DFT results

Within Boltzmann equation in PET-OMat, on a structure that the potential relaxed and DFT didn't, Cu5O2(AsO4)2 (P-1) (temperature: 300) is found to have a mean frequency-normalised phonon linewidth at room temperature from MLIP-based Boltzmann transport of 4.90 %, a wave-like tunneling fraction of κL at room temperature from the Boltzmann transport equation with a machine learning potential of 18.07 %, a MLIP-BTE ratio of four-phonon to total scattering for heat-conducting modes at room temperature of 13.5 % and a phonon mean free path at which the normalized cumulative κL reaches 0.5 (BTE with an MLFF, T = 300 K) of 32.3 nm.